{"compound": "MnCoGa", "space_group": "P3m1", "method": "r2SCAN", "bulk modulus [GPa]": 132}